Computed values

rev-vdW-DF2 gives the band of the O-H stretch of weakly hydrogen-bonded OH bonded to Si (the higher in wavenumber of 2 such; one mode per cell) at the reacting site before the step Mg-O-H* + Hf(NMe2)4 → Mg-O-Hf(NMe2)3* + HNMe2 (earlier: MgCp2 binds at O-H and loses Cp as CpH, then H2O replaces the grafted group's Cp with OH, releasing CpH) on α-cristobalite SiO2(101) slab bearing 4.9 single silanols (≡Si-OH) per square nanometer of surface (slab model with a cell area of 1.6 nm²) (remark: such values missed their lab check in r2SCAN+rVV10; other bonds also changed, which the equation doesn't show) a harmonic wavenumber of 3533 cm-1. rev-vdW-DF2 gives the band of the Si-N stretch of NH2 bonded to Si (2 modes per cell) at the reacting site before the step N-HfCl(NH2)2* + NH3 → N-Hf(NH2)3* + HCl (earlier: HfCl4 binds at N-H and loses Cl as HCl, then NH3 replaces the grafted group's Cl with NH2, releasing HCl (twice)) on (0001) face of beta-Si3N4 carrying 6.0 NH2 sites and 6.0 NH sites per nm² (slab model with a cell area of 1.5 nm²) (remark: such values missed their lab check in r2SCAN+rVV10; less sure, as it couples to atoms that were held) a harmonic wavenumber (intensity-weighted mean) of 816 cm-1. rev-vdW-DF2 gives the band of the Ga-Cl stretch of Cl bonded to Ga (3 modes per cell) on GaN(0001), with three Cl for every four top Ga atoms (slab model with a cell area of 1.0 nm²) (remark: the slab has an unscreened polarization field; less sure, as it couples to atoms that were held) a harmonic wavenumber (intensity-weighted mean) of 389 cm-1. rev-vdW-DF2 gives the band of the symmetric Si-Cl stretch of Cl bonded to Si (the 2nd highest in wavenumber of 3 such; one mode per cell) at the reacting site before the step O-H* + O-Si(SiCl3)Cl2* → (O)2Si(SiCl3)Cl* + HCl (earlier: Si2Cl6 binds at O-H and loses Cl as HCl; SiCl3 = trichlorosilyl) on amorphous InGaZnO4 with 6.9 OH per nm² (1.2 nm² cell) (remark: such values missed their lab check in r2SCAN+rVV10; one small patch, and a learned potential made the glass) a harmonic wavenumber of 437 cm-1. r²SCAN+rVV10 predicts that the band of the O-H stretch of hydrogen-bonded OH bonded to Hf (one mode per cell) at the reacting site before the step O-H* + HfCl4 → O-HfCl3* + HCl on amorphous HfO2 with a surface OH density of 6.7 nm⁻² (slab model with a cell area of 1.2 nm²) (remark: such values missed their lab check in r2SCAN+rVV10; one small patch, and a learned potential made the glass) has a harmonic wavenumber of 3646 cm-1 and a harmonic wavenumber with D in place of H of 2655 cm-1. r²SCAN+rVV10 gives the band of the bend of SiH bonded to three Si (4 modes per cell) beside the reacting site before the step SiH2Cl2(g) → SiHCl2* + H* (at two bonded surface atoms (bare Si and bare Si)) on otherwise H-terminated Si(110) (slab model with a cell area of 1.3 nm²) a harmonic wavenumber (intensity-weighted mean) of 634 cm-1 and a harmonic wavenumber with D in place of H of 471 cm-1. PBEsol gives the band of the bend of OH bonded to two Al (the higher in wavenumber of 2 such; one mode per cell) at the reacting site after the step O-H* + Ru(EtCp)2 → O-Ru(EtCp)* + EtCpH on (0001)-oriented α-Al2O3 with a hydroxylated surface (15.3 bridging OH sites/nm²) (slab model with a cell area of 1.4 nm²) (remark: such values missed their lab check in r2SCAN+rVV10; the product may have lower forms; less sure, as it couples to atoms that were held) a harmonic wavenumber of 772 cm-1. HSE06 at r²SCAN's lattice predicts that the C_Si-C_Si associate in 4H-SiC (4H polytype, charge +1, C1 symmetry, local vibrational mode: the 3rd highest of 5, mostly of atoms other than the defect's C and C, in a phonon gap) (remark: its lab check passed, but had no case like this) has a harmonic wavenumber of 720 cm-1. r²SCAN+rVV10 predicts that a loss peak (mostly the antisymmetric C-H stretch of CH3 bonded to C) in the infrared difference spectrum (after less before, reacting groups only, field normal to the surface, 20 cm-1 line width) of the step Et* → CH2=CH2* + H* (earlier: Et is adsorbed alone) on clean Ru(0001) surface (slab model with a cell area of 1.0 nm²) (remark: such values missed their lab check in r2SCAN+rVV10; the product may have lower forms) has a harmonic wavenumber of 3072 cm-1. r2SCAN gives interstitial F next to interstitial O in diamond-cubic Ge (Fd-3m) (at the measured lattice, charge +1, Cs symmetry, local vibrational mode: the highest of 4, an asymmetric Ge-O-Ge stretch) a harmonic wavenumber of 768 cm-1, a harmonic wavenumber (64-site cell, one k-point) of 759 cm-1 and a harmonic wavenumber (¹⁸O in place of ¹⁶O at the defect's O) of 729 cm-1. PBEsol predicts that the band of the Pt-O stretch of O bonded to Mo and Pt (mixed with the skeletal bend at Mo bonded to Cl, two O and three Pt; one mode per cell) at the reacting site after the step MoO2Cl2 → MoO2Cl* + Cl* on clean Pt(111) surface (slab model with a cell area of 1.1 nm²) (remark: such values missed their lab check in r2SCAN+rVV10; the product may have lower forms) has a harmonic wavenumber of 370 cm-1. RPBE at r²SCAN's lattice gives the Al_In-N_O associate in bixbyite In2O3 (charge +2, C1 symmetry, local vibrational mode: the 3rd highest of 3 found about its light atoms, in a phonon gap) (remark: its lab check passed, but had no case like this) a harmonic wavenumber of 273 cm-1. r²SCAN+rVV10 gives the band of the antisymmetric deformation of CH3 bonded to Si (6 modes per cell) at the reacting site after the step O-H* + SiMe3(NMe2) → O-SiMe3* + HNMe2 on hydroxylated m-ZrO2(001) (7.5 μ-OH per nm²) (slab model with a cell area of 1.1 nm²) (remark: such values missed their lab check in r2SCAN+rVV10; the product may have lower forms) a harmonic wavenumber (intensity-weighted mean) of 1454 cm-1 and a harmonic wavenumber with D in place of H of 1049 cm-1. r²SCAN+rVV10 predicts that the band of the in-plane vibration of H bonded to three Rh (one mode per cell) at the reacting site before the step C5H5* + H* → CpH (earlier: CpH dissociates at a bond to H) on clean Rh(111) surface (slab model with a cell area of 1.0 nm²) (remark: such values missed their lab check in r2SCAN+rVV10) has a harmonic wavenumber of 768 cm-1 and a harmonic wavenumber with D in place of H of 544 cm-1. PBEsol gives the band of the Si-Si stretch of SiH2 bonded to C and Si (mixed with the motion of the slab's own bonds; one mode per cell) at the reacting site after the step SiH3CH3(g) → SiH2CH3* + H* (at the two atoms of one dimer (bare Si and bare Si)) on clean Si0.25Ge0.75(001)-2×1 (slab model with a cell area of 2.5 nm²) (remark: the product may have lower forms) a harmonic wavenumber of 448 cm-1. PBEsol at r²SCAN's lattice predicts that the C_As-H_i associate in AlAs (charge 0, C3v symmetry, local vibrational mode: the 3rd highest of 9, a bend or wag of H across its bond to C, 2-fold degenerate) has a harmonic wavenumber (64-site cell, one k-point) of 557 cm-1. PBEsol gives the band of the skeletal bend at CH bonded to two C and two Mo (mixed with the bend of CH bonded to two C and two Mo; the higher in wavenumber of 2 such; one mode per cell) at the reacting site before the step C5H5* + H* → CpH (earlier: CpH dissociates at a bond to H) on clean Mo(110) surface (slab model with a cell area of 1.1 nm²) (remark: such values missed their lab check in r2SCAN+rVV10) a harmonic wavenumber of 695 cm-1. r2SCAN gives the N_S-V_S associate in tungstenite (WS2) (P6_3/mmc) (2H polytype, at the measured lattice, charge -1, C1 symmetry, local vibrational mode: the highest of 4, mainly a stretch of W-N) a harmonic wavenumber of 617 cm-1 and a harmonic wavenumber (¹⁵N in place of ¹⁴N at the defect's N) of 598 cm-1. r²SCAN+rVV10 predicts that the band of the bend of CH bonded to two C and Ru (mixed with the C-C stretch of CH bonded to two C and Ru; the highest in wavenumber of 5 such; one mode per cell) at the reacting site after the step Ru(EtCp)2 → C14H17Ru* + H* (Ru(EtCp)2 dissociates at a C-H bond of an ethyl's CH3) on clean Ir(111) surface (slab model with a cell area of 1.0 nm²) (remark: such values missed their lab check in r2SCAN+rVV10; the product may have lower forms) has a harmonic wavenumber of 1420 cm-1 and a harmonic wavenumber with D in place of H of 1318 cm-1.